DFT results

compound & theory & result \\
\hline
interface of In₀.₃₇₅Ga₀.₆₂₅As with In₀.₃₁₂₅Al₀.₆₈₇₅As₀.₉₃₇₅P₀.₀₆₂₅, coherently strained to (001)-oriented In₀.₃₇₅Ga₀.₆₂₅As & HSE06 + SOC & electron barrier from the first layer into the second 0.778 eV; hole barrier from the first layer into the second 0.355 eV; calculated first layer's gap 0.743 eV; calculated second layer's gap 1.88 eV \\
Fm-3m MgO(100) on Fd-3m Si(100), fit 2 & r2SCAN+rVV10 & shortest distance across 1.74 Å; interface dipole -1.80 eV \\
Fm-3m Cu(111) on Cmcm YSi(010) & r2SCAN+rVV10 & work of separation 2.36 J/m²; shortest distance across 2.50 Å; contact potential 2.54 eV \\
Ge(110) covered by Na(110), coincidence cell 2 & r2SCAN+rVV10 & shortest distance across 2.89 Å; interface dipole -1.88 eV \\